DFT results

We ran DFT (r2SCAN) on an O atom (bonded to 2 In and 2 Zn; 3.46 Å from the defect) at interstitial H (charge -1; as a hydroxyl; nearest metals Ga at 2.5 Å, In at 2.6 Å, Zn at 2.8 Å, Zn at 2.9 Å and In at 3.1 Å) in am-InGaZnO4 (remark: such values missed their lab check; a learned potential made the glass; it may ionize in a larger cell; metals trap two of the electrons, and in HSE06 such forms are almost never as stable as charge +1) and found that its ¹⁷O quadrupolar coupling constant C_Q is -2.75 MHz and its asymmetry parameter of the nuclear quadrupole interaction is 0.86.